Calculated properties

PBEsol on HSE06 geometries run on 4H-SiC (space group P63mc), interstitial Ta, 4H polytype, charge +2, spin 1/2, about Cs symmetry, nucleus: Si with 4 C at 1.84 to 2.01 Å and 1 Ta at 2.51 Å, 2.51 Å from the atom with the most spin, mean of 2 alike finished: net spin on the atom (in its Voronoi cell) = 0.038 electrons
r2SCAN on HSE06 geometries run on zircon-type HfSiO₄, (Hᵢ–Si_Hf) defect complex, charge 0, spin 1/2, about C1 symmetry, nucleus: O with 1 Si at 1.61 Å and 1 Hf at 2.15 Å, 2.54 Å from the atom with the most spin (remark: this charge is never the stable one) finished: net spin on the atom (in its Voronoi cell) = 0.058 electrons
HSE06 run on monoclinic HfO₂ (space group P2₁/c, no. 14), (Sc_Hf–La_Hf) defect complex, charge -1, spin 1/2, about C1 symmetry, nucleus: Hf with 7 O at 2.01 to 2.32 Å, 2.07 Å from the atom with the most spin (remark: this charge is never the stable one) finished: net spin on the atom (in its Voronoi cell) = -0.015 electrons, net s spin on the atom (in its PAW sphere) = -0.001 electrons, net p spin on the atom (in its PAW sphere) = -0.001 electrons, net d spin on the atom (in its PAW sphere) = -0.015 electrons
DD-PBE0 on HSE06 geometries run on hexagonal La2O3 (space group P-3m1), Co on La's site, charge +1, spin 5/2, about C3v symmetry, nucleus: La with 7 O at 2.34 to 2.82 Å, 5.34 Å from the atom with the most spin finished: net spin on the atom (in its Voronoi cell) = 0.000 electrons
DD-PBE0 on HSE06 geometries run on diamond cubic Si (space group Fd-3m), S on Si's site, charge +1, spin 1/2, about Td symmetry, nucleus: Si with 4 Si at 2.34 to 2.37 Å, 2.34 Å from the atom with the most spin, mean of 12 alike finished: net spin on the atom (in its Voronoi cell) = 0.009 electrons
r2SCAN on HSE06 geometries run on sapphire (Al₂O₃), (Ga_Al–Ga_Al) defect complex, charge -1, spin 1/2, about C1 symmetry, nucleus: O with 2 Al at 1.79 to 1.86 Å and 2 Ga at 1.99 to 2.00 Å, 2.0 Å from the atom with the most spin (remark: this charge is never the stable one) finished: net spin on the atom (in its Voronoi cell) = 0.107 electrons
r2SCAN on HSE06 geometries run on AlN, (Y_Al–C_N) defect complex, charge 0, spin 1/2, about C3v symmetry, nucleus: C with 3 Al at 1.94 Å and 1 Y at 2.22 Å, part of the defect and with the most spin finished: net spin on the atom (in its Voronoi cell) = 0.693 electrons
r2SCAN on HSE06 geometries run on quartz (SiO₂) (space group P3₂21, no. 154), (S_O–Ge_Si) defect complex, charge -1, spin 1/2, about C1 symmetry, nucleus: Ge with 3 O at 1.81 to 1.84 Å and 1 S at 2.39 Å, part of the defect and with the most spin (remark: a lower, rearranged state exists) finished: net spin on the atom (in its Voronoi cell) = 0.394 electrons
r2SCAN on HSE06 geometries run on sinoite (Si₂N₂O), Sc_Si, charge +1, spin 1, about C1 symmetry, nucleus: Si with 1 O at 1.59 Å and 3 N at 1.70 to 1.73 Å, 4.38 Å from the atom with the most spin finished: net spin on the atom (in its Voronoi cell) = -0.009 electrons
PBEsol on HSE06 geometries run on HfZrO₄ (space group Pc, no. 7), (F_O–Al_Hf) defect complex, polar orthorhombic phase, Hf and Zr in alternate (001) planes, charge -1, spin 1/2, on the O site with 2 Hf and 1 Zr at a mean 2.11 Å, about C1 symmetry, nucleus: Zr with 7 O at 2.07 to 2.26 Å, 3.52 Å from the atom with the most spin finished: net spin on the atom (in its Voronoi cell) = 0.036 electrons
r2SCAN on HSE06 geometries run on rutile (TiO₂), (Mg_Ti–Al_Ti) defect complex, charge 0, spin 1/2, about C1 symmetry, nucleus: Ti with 6 O at 1.80 to 2.11 Å, 3.93 Å from the atom with the most spin (remark: a lower, rearranged state exists) finished: net spin on the atom (in its Voronoi cell) = -0.001 electrons
DD-PBE0 on HSE06 geometries run on GaN, (Liᵢ–Mn_Ga) defect complex, charge +1, spin 2, about C1 symmetry, nucleus: Mn with 4 N at 1.91 to 2.13 Å and 1 Li at 2.35 Å, part of the defect and with the most spin finished: net spin on the atom (in its Voronoi cell) = 3.742 electrons